First-principles data

Formula & Space group & Case & Functional & Result & lab value \\
\hline
tetragonal SbNbO$_4$ & P4/mmm & - & PBEsol & cell parameter a 3.565 Å; c 5.197 Å; crystal density 7.004 g/cm³; mean nearest-neighbour distance 2.167 Å & SbNbO4 (stibiocolumbite, Pna21): density = 5.68 g/cm³ \\
CoPd2Ni3 & Amm2 & -2.4% biaxial strain in the (001) plane & PBE & cell parameter a 3.662 Å; cell length b 3.658 Å; c 11.00 Å; crystal density 10.09 g/cm³; mean nearest-neighbour distance 2.494 Å; distance from palladium to the closest atom in its first coordination shell 2.588 Å & - \\
HgZnTe2 & R3m & -1.2% biaxial strain in the (0001) plane & PBEsol & cell parameter a 4.394 Å; c 22.05 Å; crystal density 7.043 g/cm³; mean nearest-neighbour distance 2.672 Å; distance from tellurium to the closest atom in its first coordination shell 2.623 Å; largest Te–ligand distance in the first coordination shell 2.787 Å & - \\
tetragonal barium gadolinium iron selenide (BaGd$_2$FeSe$_5$) & I4/mcm & - & PBE+U & cell parameter a 8.091 Å; c 14.11 Å & - \\
TiRuO3 & R3c & -3% biaxial strain in the (0001) plane & r²SCAN & cell parameter a 4.734 Å; c 15.49 Å; crystal density 6.528 g/cm³; mean nearest-neighbour distance 1.961 Å; distance from oxygen to the closest atom in its first coordination shell 1.942 Å; largest O–ligand distance in the first coordination shell 2.097 Å & - \\
orthorhombic In$_5$PAs$_2$Sb$_2$ & Imm2 & +1.5% biaxial strain in the (001) plane & PBE & cell parameter a 4.538 Å; cell length b 22.65 Å; c 6.218 Å; crystal density 5.188 g/cm³; mean nearest-neighbour distance 2.693 Å; distance from antimony to the closest atom in its first coordination shell 2.839 Å & - \\
monoclinic magnesium cadmium zinc oxide (Mg$_2$CdZn$_3$O$_6$) & Cm & +0.5% biaxial strain in the (001) plane & PBEsol & cell parameter a 17.20 Å; cell length b 3.289 Å; c 5.642 Å; crystal density 5.012 g/cm³; mean nearest-neighbour distance 1.981 Å; distance from cadmium to the closest atom in its first coordination shell 2.144 Å & - \\
hexagonal intermetallic Ti$_6$ZnSn & P$\bar{6}$m2 & +0.5% biaxial strain in the (11-20) plane & PBEsol & cell parameter a 5.733 Å; c 4.694 Å; crystal density 5.886 g/cm³; mean nearest-neighbour distance 2.842 Å; distance from titanium to the closest atom in its first coordination shell 2.835 Å; largest Ti–ligand distance in the first coordination shell 2.893 Å & - \\